Simulation summary

BaRuGe [P4/nmm] by r2SCAN+rVV10 → absorption cross section per particle volume (C$_{abs}$/V) for a small sphere immersed in water, 400 to 700 nm 16 μm²/μm³, absorption cross section per particle volume (C$_{abs}$/V) for a small sphere immersed in water, 700 to 1350 nm 6.5 μm²/μm³
La$_2$CoRh$_4$P$_3$ [P-4m2] by r2SCAN → magnetisation μ$_{0M}$ 0.17 T, spin polarisation P(E$_F$) -19 %
NiAuZn$_2$ [P4/mmm] by r2SCAN → plasma frequency 7.32 eV, √⟨v_F²⟩ 8.54 ×10⁵ m/s, figure of merit ρ$_{0λ}$ 8.01 ×10⁻¹⁶ Ω m², minimum unscreened plasma frequency 7.24 eV, largest principal plasma frequency 7.48 eV, product of resistivity and electron mean free path along the most favourable axis 7.97 ×10⁻¹⁶ Ω m²
CmIn [P4/mmm] by r2SCAN → reflectivity at 450 nm 51 %, reflectivity at 550 nm 54 %, reflectivity at 633 nm 56 %, reflectivity at 650 nm 56 %
CaZn$_3$ [Cmcm] by r2SCAN → Zn 3d PDOS per atom integrated over occupied states 10, E$_F$-referenced center of mass of the occupied Zn 3d partial DOS -7.39 eV
NaPb2AcSe4 [I4/mmm] by r2SCAN+rVV10 shifted to the HSE06 gap → theoretical excess of the optical onset over the energy gap 0.18 eV, direct-transition absorption onset at α = 10 × 10⁴ cm⁻¹ 2.10 eV, 589 nm absorption coefficient due to k-conserving transitions 10 per μm, limiting efficiency of a 0.5-micrometre-thick solar cell based on the direct absorption spectrum 28.2 %
Ta$_2$Si (ditantalum silicide) [Pnma] by r2SCAN → bulk resistivity times mean free path along the axis where the product is largest 28.4 ×10⁻¹⁶ Ω m²
C$_{17}$H$_{11}$LaO$_{11}$ [P-1] by r2SCAN+rVV10 → H–O nearest-neighbor distance 0.98 Å, H–C nearest-neighbor distance 1.08 Å, C–O nearest-neighbor distance 1.23 Å, nearest-neighbour spacing d(C–C) 1.39 Å, La–O nearest-neighbor distance 2.42 Å
SrCu2Si2 [I4/mmm] by r2SCAN → interband part of Im ε(ω) at a photon energy of 3 eV 11, interband part of Im ε(ω) at a photon energy of 5 eV 7.0
IrPd$_2$Pt$_9$ [P4/mmm] by r2SCAN → electric field gradient (EFG) V$_{zz}$ at palladium nuclei -0.46 ×10²¹ V/m², Pd-site field-gradient asymmetry parameter 0.00, Pd NQCC (absolute value) 7.36 MHz, highest NQR transition frequency for Pd 2.21 MHz
Cr$_2$NiPt$_9$ [P4/mmm] by r2SCAN → Ni–Pt nearest-neighbor distance 2.73 Å, nearest-neighbour spacing d(Pt–Pt) 2.73 Å, Cr–Pt nearest-neighbor distance 2.74 Å
C$_{20}$H$_{14}$MnO$_{10}$ [P-1] by HSE06 → theoretical band gap E$_g$ 2.38 eV
BiCrO$_3$ (bismuth chromite) [P2$_1$/c] by r2SCAN+U → m$_e$* (DOS) 2.3 m₀, N$_C$ (300 K) 8.6e+19 cm⁻³, energy distance to the next-lowest conduction band with the same spin orientation 0.38 eV, m$_h$ 2.4 m₀, effective hole mass for density of states calculations 2.5 m₀, VB effective density of states at room temperature 9.9e+19 cm⁻³
MgMn$_2$(PO$_4$)$_2$F$_2$ [P-1] by r2SCAN+U → mean atoms-in-molecules (AIM) basin volume for Mg 4.5 Å3, mean atoms-in-molecules (AIM) basin volume for Mn 7.9 Å3, mean atoms-in-molecules (AIM) basin volume for P 2.8 Å3, mean atoms-in-molecules (AIM) basin volume for O 15.2 Å3, mean atoms-in-molecules (AIM) basin volume for F 13.9 Å3
CsTlCo$_2$Br$_8$ [P-1] by r2SCAN+U+rVV10 → theoretical band gap E$_g$ 1.02 eV
BaBi$_2$S$_4$ [P-6] by r2SCAN+rVV10 → m$_e$* (DOS) 1.4 m₀, N$_C$ (300 K) 4.3e+19 cm⁻³, energy separation between the two lowest conduction bands 0.01 eV, m$_h$ 3.1 m₀, effective hole mass for density of states calculations 6.7 m₀, VB effective density of states at room temperature 4.4e+20 cm⁻³
YZr5Ru6 [Cmmm] by r2SCAN → reflectance dip wavelength 480 nm, dip reflectivity R$_{dip}$ 46 %
CuSbBO$_5$ [C2/c] by r2SCAN+U → magnetic moment per atom 0.00 μB per atom
In$_2$Se (indium(I) selenide) [I4$_1$/amd] by r2SCAN+rVV10 → interband part of Im ε(ω) at a photon energy of 3 eV 26, interband part of Im ε(ω) at a photon energy of 5 eV 5.8
Rh$_6$SiB$_3$ [P2$_1$/m] by r2SCAN → hyperbolic window width 0.00 eV, average interband dielectric loss factor ε″ over the 800–2500 nm band 47
InGeWO6 [P42nm] by r2SCAN+U → Ge–O nearest-neighbor distance 1.88 Å, W–O nearest-neighbor distance 1.93 Å, In–O nearest-neighbor distance 2.09 Å
BaCoZn$_2$Ge [P4/mmm] by r2SCAN → incompressibility 67 GPa
CsRbGeTe$_2$Se [C2/m] by r2SCAN+rVV10 → Cs 5p PDOS per atom integrated over occupied states 6.0, occupied Cs 5p band centre relative to the VBM -8.15 eV, Rb 4p PDOS per atom integrated over occupied states 6.0, occupied Rb 4p band centre relative to the VBM -10.78 eV, Ge 4s PDOS per atom integrated over occupied states 1.3, occupied Ge 4s band centre relative to the VBM -9.06 eV
CsFeScF$_6$ [C2] by HSE06 → theoretical band gap E$_g$ 4.09 eV